First-principles data

With PBEsol, we obtain for a rutile TiO₂ supercell (8 formula units) with 1 Si substituting for Ti (film orientation: (001), biaxial strain: -2%, space group: C2/m, axes: ideal rutile cell with a ≤ b) (remark: not checked against measurements) a lattice parameter a of 4.460 angstrom, a b of 4.460 angstrom, a cell parameter along the c axis of 2.953 angstrom, a Vf.u. of 29.36 Å3 and a largest cell-angle deviation Δθ_max from 90° of 0.3 °.